Formula; Symmetry; Case; Theory; Remark; Formation enthalpy [eV]
ordered PbSe0.5Te0.5; Pmmn; neutral point defect Pb_i, 32-site supercell, all Δμ = 0 relative to the elemental phases; HSE; doubtful: it includes the strain energy of another functional's geometry; 2.20
YPd9In2; P4/mmm; neutral point defect Y_In, 24-site supercell, all Δμ = 0 relative to the elemental phases; GGA-PBEsol; -; -1.61
AgHgF6; P-1; neutral point defect Hg_i, 32-site supercell, all Δμ = 0 relative to the elemental phases; r²SCAN; doubtful: it includes the strain energy of another functional's geometry; -3.68
Al6As5Sb; R3; neutral point defect Vac_As (site 3 of 3), 48-site supercell, all Δμ = 0 relative to the elemental phases; MS2; doubtful: it includes the strain energy of another functional's geometry; 4.18
PtNi6AgAl8; Cmmm; neutral point defect Vac_Ni (site 1 of 3), 32-site supercell, all Δμ = 0 relative to the elemental phases; HSE; doubtful: it includes the strain energy of another functional's geometry; 1.19
Mg3Zn2Sn; P4/mmm; neutral point defect Zn_Sn, 54-site supercell, all Δμ = 0 relative to the elemental phases; BLYP; doubtful: it includes the strain energy of another functional's geometry; -0.18
Cd2Zn3STe4; Cm; neutral point defect Vac_S, 40-site supercell, all Δμ = 0 relative to the elemental phases; HSE; doubtful: it includes the strain energy of another functional's geometry; 2.48
KBiSSe; R3m; neutral point defect Se_i, 28-site supercell, all Δμ = 0 relative to the elemental phases; r²SCAN; -; 1.48